First-principles data

[r2SCAN] CaAuF4 (I4/mcm): largest spin moment within a sphere = 0.59 μB, best other order less best altermagnet = -6.9 meV per magnetic atom
[r²SCAN+U] V4MgO10 (Pm, No. 6): largest spin moment within a sphere = 0.68 μB
[r²SCAN+U] CsCuF3 (I4/mcm): largest spin moment within a sphere = 0.76 μB, best other order less best altermagnet = -2.6 meV per magnetic atom
[r2SCAN] Ti5NbIr2 (P-4m2): largest spin moment within a sphere = 0.30 μB, best other order less best altermagnet = -0.2 meV per magnetic atom
[r2SCAN] Pt8V2Nb (C2/m, No. 12): largest spin moment within a sphere = 1.20 μB
[r2SCAN] RuMgSbO6 (P4_2nm, No. 102): largest spin moment within a sphere = 1.56 μB, best other order less best altermagnet = -13 meV per magnetic atom
[r²SCAN+U+rVV10] MnSrTlCl6 (P-3, No. 147): largest spin moment within a sphere = 4.36 μB
[r2SCAN] CaFe2AsP (I4mm): largest spin moment within a sphere = 2.55 μB, best other order less best altermagnet = -201 meV per magnetic atom